phosphorus diffusion via the O–Si⁴⁺–O path around site 23 (∠Si–O–Si = 140° and 130°) in Si(110)/SiO2 interface model C | HSE06 (VASP, on relaxed structures, arrangements: 3) | defect formation energy relative to the atom in c-Si: 3.38 eV | total-energy change for the migration step: -0.239 eV
oxygen adsorbed on Ru(0001) after dosing 1000 L O2 at 250 K | PET-MAD (a learned potential) | E_ads of the last O atoms: -2.10 eV | average E_ads of O: -3.04 eV
substitutional Al on Si site 1 (1 Ge and 3 Si neighbors) in layer 4 of the a-Ti0.50(Si,Ge)0.50/Si0.5Ge0.5 interface (sample 3) | r2SCAN | volume increase due to the dopant: -1.07 Å3 | residual energy after dopant removal: 0.0022 eV | magnitude of the residual volume change after removing the dopant: 0.75 Å3
Ge migration along Si⁴⁺-N-Si⁴⁺ (N substituting for O) in amorphous SiO2 (model G, across site 21, Si-O-Si angle 130°) | HSE06 | defect formation energy relative to the atom in c-Si: 2.68 eV | total-energy change for the migration step: -2.03 eV | activation barrier Ea for the diffusion jump: 0.214 eV
oxygen adlayer on Pt(111) with the second metal layer replaced by Ir | r2SCAN (our DFT code, four layers) | adsorption energy of oxygen at a coverage of 1/4 ML: -1.08 eV | incremental adsorption energy of O from 1/4 to 1/2 ML coverage: -0.67 eV | differential O chemisorption energy (1/2 → 1 ML): 0.27 eV | work-function change Δφ at 1/4 monolayer: 0.32 eV | perpendicular O–substrate stretch at θ = 1/4 ML: 442 cm⁻¹
F migration in charge state -1 along Si³⁺-O-Si⁴⁺ at the Si(111)/SiO2 interface under -2.4% strain (model A, across site 22, Si-O-Si angle 141°) | PET-MAD (a learned potential) | formation energy (references: atom in bulk crystalline Si, host with the same charge): -1.58 eV | activation barrier Ea for the diffusion jump: 2.72 eV
O hopping along Si²⁺-O-Si²⁺ at a Si(001)/SiO2 interface, model A (across 10: Si-O-Si 139°) | PET-MAD (a learned potential) | defect formation energy relative to the atom in c-Si: 4.30 eV | activation barrier Ea for the diffusion jump: 0.463 eV
As substituting for Si in plane 3 (site 1, 4 Si neighbors) at the a-Ti0.33Si0.67/Si interface, sample 3 | PET-MAD (a learned potential, unrelaxed) | E_seg relative to the bulk: -0.111 eV
Cu Σ5(310) GB + S_i (site 1) + Cu vacancy (loose site) | LDA (SIESTA, unrelaxed, minimal basis) | specific resistance: 1.130 fΩ m²
Sn substituting for Si in plane 5 (site 4, 4 Si neighbors) at the a-Ti0.33Si0.67/Si interface, sample 4 | HSE06 + SOC | E_seg relative to the bulk: 0.00480 eV | change in n-type Schottky barrier height: -0.0286 eV
In for Si in plane 2 (site 2, with 4 Si as neighbours) at a contact of amorphous Ti0.33Si0.67 on Si, sample 4 | r2SCAN | volume increase due to the dopant: 5.19 Å3 | residual energy after dopant removal: 0.0013 eV | magnitude of the residual volume change after removing the dopant: 0.12 Å3
model B (001) Si/SiO2 interface with B migrating across site 1 on the Si³⁺–O–Si⁴⁺ path (θ(Si–O–Si) = 123°, total charge +1) | HSE06 | formation energy (references: atom in bulk crystalline Si, host with the same charge): 1.60 eV | total-energy change for the migration step: -0.854 eV
interstitial In in the amorphous film of an a-Ti0.33(Si,Ge)0.67/Si0.5Ge0.5 contact (site 1, 4 Ge and 3 Si neighbors, sample 1) | a tunnelling model on r2SCAN (VASP, relaxed, spin orbit: False) | log₁₀[ρc/(Ω cm²)]: -9.09
atomic oxygen on a +2% strained W(110) surface | r2SCAN (VASP) | adsorption energy of oxygen at a coverage of 1/4 ML: -4.38 eV | incremental adsorption energy of O from 1/4 to 1/2 ML coverage: -4.31 eV | differential O chemisorption energy (1/2 → 1 ML): -3.72 eV | perpendicular O–substrate stretch at θ = 1/4 ML: 500 cm⁻¹
Σ11(113) grain boundary in Rh with B for its roomy atom and Si for its tight atom, in a 2-fold cell | PET-MAD (a learned potential) | segregation energy per point defect: 0.0698 eV | boundary energy γ: 0.524 J/m2 | excess volume ΔV/A: 0.961 Å
Si0.5Ge0.5 contacted by an amorphous Ti0.33(Si,Ge)0.67 film incorporating arsenic on silicon site 7 (adjacent to 4 Ti, 2 Ge and 2 Si, sample 4) | r2SCAN (VASP, relaxed) | E_seg relative to the bulk: -0.979 eV | change in n-type Schottky barrier height: -0.0226 eV | volume increase due to the dopant: 2.83 Å3
H2FSi–OSiF3 molecular system | OrbMol (a learned potential, on PBE0 structures) | Si–O bond strength: 6.224 eV | energy change on reaction with one CF radical: -0.909 eV
oxygen on Pd_ML/Ru(0001) exposed to 1000 L O2 at 450 K | PET-MAD (a learned potential) | E_ads of the last O atoms: -1.04 eV | average E_ads of O: -1.44 eV
oxygen adlayer on an Al(111) slab at -2.5% strain with the second metal layer replaced by Ir | PET-MAD (a learned potential) | adsorption energy of oxygen at a coverage of 1/4 ML: -5.09 eV | incremental adsorption energy of O from 1/4 to 1/2 ML coverage: -5.79 eV | differential O chemisorption energy (1/2 → 1 ML): -6.44 eV | perpendicular O–substrate stretch at θ = 1/4 ML: 459 cm⁻¹
sample 2 of the junction between amorphous Zr0.50Si0.50 and the underlying Si with one P atom in an interstice of the film (site 2, coordination shell of 3 Zr and 3 Si) | a tunnelling model on HSE06 + SOC | log₁₀[ρc/(Ω cm²)]: -8.72
O2/Pt(111) system at 1/2 ML O precoverage | r2SCAN (our DFT code) | activation energy for O2 dissociation: 1.3 eV | dissociative chemisorption energy ΔE_diss of O2: 0.135 eV | WF before O2 adsorption: 6.04 eV
(10-11) GB in ruthenium decorated with C in void 1, in a supercell 2 times the size of the base cell | r2SCAN | segregation energy per point defect: -0.609 eV | boundary energy γ: 0.201 J/m2 | excess volume ΔV/A: 0.255 Å | specific resistance: 0.5519 fΩ m²
Sb for Si in plane 2 (site 3, with 2 Ti and 3 Si as neighbours) at a contact of amorphous Ti0.50Si0.50 on Si, sample 23 | r2SCAN (VASP, relaxed) | E_seg relative to the bulk: -0.666 eV | change in n-type Schottky barrier height: -0.237 eV | volume increase due to the dopant: 9.30 Å3
atomic oxygen on the V(110) surface | BEEF-vdW (VASP, free layers: 2, k points: 12, layers: 4) | adsorption energy of oxygen at a coverage of 1/4 ML: -4.89 eV | work-function change Δφ at 1/4 monolayer: -0.038 eV
Ge hopping along Si¹⁺-O-Si³⁺ at a Si(110)/SiO2 interface, model D (across 25: Si-O-Si 152°) | PET-MAD (a learned potential) | defect formation energy relative to the atom in c-Si: 2.92 eV | activation barrier Ea for the diffusion jump: 1.54 eV
atomic oxygen on the Sc(0001) surface | r2SCAN (our DFT code, four layers) | adsorption energy of oxygen at a coverage of 1/4 ML: -6.84 eV | work-function change Δφ at 1/4 monolayer: -0.04 eV | perpendicular O–substrate stretch at θ = 1/4 ML: 285 cm⁻¹
Σ5(310) grain boundary in copper with carbon atoms occupying interstices 1 and 2 in a 2-fold supercell | PET-MAD (a learned potential) | segregation energy per point defect: -0.589 eV | boundary energy γ: 0.483 J/m2 | excess volume ΔV/A: 0.509 Å
atomic oxygen on a +6% strained Cu(111) surface | HSE06 (our DFT code) | adsorption energy of oxygen at a coverage of 1/4 ML: -1.27 eV | incremental adsorption energy of O from 1/4 to 1/2 ML coverage: -0.32 eV | differential O chemisorption energy (1/2 → 1 ML): 1.25 eV | work-function change Δφ at 1/4 monolayer: 0.93 eV
oxygen adlayer on Mo(110) with the second metal layer replaced by Pt | PET-MAD (a learned potential) | adsorption energy of oxygen at a coverage of 1/4 ML: -5.49 eV | incremental adsorption energy of O from 1/4 to 1/2 ML coverage: -5.14 eV | differential O chemisorption energy (1/2 → 1 ML): -4.43 eV | perpendicular O–substrate stretch at θ = 1/4 ML: 460 cm⁻¹
adsorbed oxygen on a single-layer Ru skin on Ir(111) (slab strained by +8%) | BEEF-vdW (Quantum ESPRESSO) | adsorption energy of oxygen at a coverage of 1/4 ML: -3.00 eV | incremental adsorption energy of O from 1/4 to 1/2 ML coverage: -2.32 eV | work-function change Δφ at 1/4 monolayer: 0.26 eV | perpendicular O–substrate stretch at θ = 1/4 ML: 384 cm⁻¹
Ge hopping along Si¹⁺-O-C(for Si²⁺) at a Si(110)/SiO2 interface, model A (across 10: Si-O-Si 139°) | PET-MAD (a learned potential) | total-energy change for the migration step: -1.46 eV | activation barrier Ea for the diffusion jump: 1.20 eV
Al impurity occupying Si site 5 in layer 1 of an amorphous Ti0.50Si0.50 contact to Si (1 Ti and 4 Si neighbors, wide sample 6) | r2SCAN (VASP, relaxed) | E_seg relative to the bulk: -1.14 eV | change in n-type Schottky barrier height: 0.0693 eV | volume increase due to the dopant: 7.85 Å3